amorphous In-Ga oxide (In:Ga = 1:5), O atom (neighbours Ga at 1.82 Å (which has 4 O), Ga at 1.83 Å (4 O), In at 2.14 Å (4 O); 5.56 Å from the defect) at an O vacancy holding one H (charge 0; as H on metal; the missing O was bonded to 1 In and 2 Ga; nearest metals Ga at 1.8 Å, In at 2.1 Å, Ga at 2.7 Å, Ga at 3.5 Å and Ga at 3.6 Å); r²SCAN (remark: not checked against measurements; a learned potential made the glass; it may ionize in a larger cell; this form is never the stable one in HSE06); A_iso(¹⁷O): -160 MHz; ¹⁷O hyperfine tensor eigenvalue closest to zero: -155 MHz; ¹⁷O hyperfine tensor eigenvalue of second-largest magnitude: -155 MHz; largest-magnitude principal value of the ¹⁷O hyperfine tensor: -170 MHz
O vacancy near an interface of the HfO2/SiO2/Si(001) stack, 2.1 Å into the amorphous SiO2 from interface 2, the first interface of SiO2 with HfO2, at a site bonded to 2 Si, Fermi level at the VBM of Si, against O2 molecules; HISS (remark: one site in one model; not checked against measurements); formation energy (q = 0): 5.53 eV
F-terminated Si(100)-(2×1) (one F per dimer atom), etch step (*Si)2(*SiF)Si• + CF3I(g) → (*Si)2(*SiF)SiI + CF3(g) (the dangling bond taking I from CF3I), supercell cross-section 1.18 nm²; RPBE//r2SCAN+rVV10 (remark: r2SCAN+rVV10 missed its lab check on barriers; no saddle was found; semilocal DFT tends to lower or remove radicals' barriers); largest forward energy span between any two states of the reaction profile, including desorption: 0.00 eV
bare Pd(111) following hydrogen adsorption, 1.3 × 10¹⁴ cm⁻² H added, reaction H(g) → H(surface), 0.79 nm^2 surface supercell; r2SCAN+rVV10 (remark: this method missed its lab check; its electronic state is in doubt; r2SCAN+rVV10's magnetism here may be an artefact); mean energy of reaction for building up this coverage from zero: -2.97 eV
Ca2Ni12As7 (P-6), r2SCAN-relaxed structure; r2SCAN + Boltzmann transport with a constant mean free path (remark: not checked against measurements); transverse ordinary magnetoresistance Δρ/ρ_0 (three-axis mean, B × mean free path = 100 T·nm): 2.7 %; transverse ordinary magnetoresistance Δρ/ρ_0 (three-axis mean, B × mean free path = 1000 T·nm): 78 %; longitudinal orbital MR (three-axis average, field × mean free path = 100 T nm): 1.5 %; longitudinal orbital MR (three-axis average, field × mean free path = 1000 T nm): 30 %
hexagonal BN, Si(B) center; DD-RSH-CAM (remark: this method missed its lab check on levels); emission linewidth at 300 K for hole capture by the 0 charge state: 0.90 eV
AbC/AcB structure of antiparallel (AP) bilayer SnSe2, 4 GPa pressure applied perpendicular to the layers, first letter is the lowest site, anion sites in capitals; rev-vdW-DF2 with spin-orbit coupling (remark: not checked against measurements); mean on-site electrostatic potential of the top layer with respect to that of the bottom layer: 63.7 mV
reaction MoI2* + H* → MoI* + HI* on the Mo(110) surface; harmonic transition-state theory on RPBE//rev-vdW-DF2 (remark: a bond is so stretched that an adsorbate may be little more than its pieces; no saddle, and the path may rise further); log10 of the forward rate constant in site⁻¹ s⁻¹ at 200 °C and unit coverages: -10.5; log10 of the forward rate constant in site⁻¹ s⁻¹ at 300 °C and unit coverages: -6.2; log10 of the forward rate constant in site⁻¹ s⁻¹ at 400 °C and unit coverages: -3.2
SrCeO3 (Pnma); DD-PBE0 on r2SCAN+rVV10 geometries; calculated band gap: 4.3 eV
low-density non-crystalline InGaZnO4 (mass density 5.53 g/cm³), Zn atom (bonded to 5 O; 3.06 Å from the defect) at interstitial H (charge +1; as a hydroxyl; nearest metals Zn at 2.3 Å, Ga at 2.4 Å, Zn at 2.8 Å, Zn at 2.9 Å and Zn at 3.1 Å); r²SCAN (remark: not checked against measurements; a learned potential made the glass; without the cell's charged background, about 0.2 eV higher per unit of positive charge; with the core hole its sign may differ); ΔE_B(Zn 1s, initial state) with respect to the pristine-film Zn average: 0.22 eV; change in the atom's initial-state Zn 1s binding energy on introducing the defect: 0.11 eV
amorphous ternary oxide containing indium and zinc in a mole ratio of 1 to 2, interstitial H (charge 0; as H on metal; nearest metals Zn at 1.7 Å, In at 2.4 Å, Zn at 2.8 Å, In at 2.9 Å and Zn at 3.1 Å); HSE06 on r2SCAN geometries (remark: not checked against measurements; a learned potential made the glass; the structure isn't a minimum in HSE06; this form is never the stable one in HSE06); overall ESR hyperfine broadening from In, Ga and H nuclei (standard deviation σ): 20.8 mT; overall ESR hyperfine broadening from In, Ga and H nuclei (standard deviation σ, single dominant nucleus excluded): 14.3 mT; normalized participation ratio of the spin density (~160-atom cell): 0.038
a regular Zn-O bond near the interface of amorphous SiO2 on amorphous InGaZnO4, 0.6 Å into the amorphous SiO2 from interface 1, total charge 0, reaction: Zn-O + H2O → Zn-OH + H-O; HSE06 (remark: one path at one site in one model; the bonds that change differ from those named; not checked against measurements); energy change from the isolated neutral site and gaseous H2O to the initial state: -0.16 eV; ΔE_TS vs. neutral site + H2O(g): 1.96 eV; FS energy referenced to the separated reactants, neutral site and gas-phase H2O: 1.68 eV
amorphous InGaZnO_x (In/Ga/Zn molar ratio 4/2/3), O atom (bonded to 1 In and 2 Ga; 3.28 Å from the defect) at interstitial H (charge -1; as a hydroxyl; nearest metals Zn at 2.5 Å, Zn at 2.5 Å, In at 2.6 Å, In at 2.9 Å and In at 3.0 Å); HSE06 on r2SCAN geometries (remark: such values missed their lab check; a learned potential made the glass; it may ionize in a larger cell; metals trap two of the electrons, and in HSE06 such forms are almost never as stable as charge +1); ¹⁷O quadrupole coupling constant (C_Q): 5.18 MHz
hydroxylated bixbyite Y2O3(111), with 3.1 bridging OH per nm², after replacing 2.1 OH per nm² by Cl, 1.94 nm^2 surface supercell; rev-vdW-DF2//r2SCAN+rVV10; change in vacuum level on surface modification, aligned to the potential in the slab interior: 1.24 eV
gaseous Ru(CO)4(CNMe), name: tetracarbonyl(methyl isocyanide)ruthenium; ωB97M-V//ωB97X-D3(BJ); energy change on structural relaxation of the cation after vertical ionization: -1.07 eV
amorphous In-Ga-Zn oxide (In:Ga:Zn = 2:1:2), Zn atom (with a share of the trapped electrons; neighbours O at 1.96, 1.99 and 2.30 Å; nearest metal Zn at 2.42 Å; 3.77 Å from the defect) at interstitial H (charge -1; as a hydroxyl; nearest metals Zn at 2.6 Å, In at 2.7 Å, In at 2.7 Å, In at 2.8 Å and Zn at 3.0 Å); LAK ΔSCF on r2SCAN geometries (remark: not checked against measurements; a learned potential made the glass; metals trap two of the electrons, and in HSE06 such forms are almost never as stable as charge +1; includes a lasting rearrangement of the glass; without the cell's charged background, about 0.2 eV higher per unit of positive charge); Zn 2p XPS binding energy shift vs. the mean over Zn atoms in the defect-free film: 0.24 eV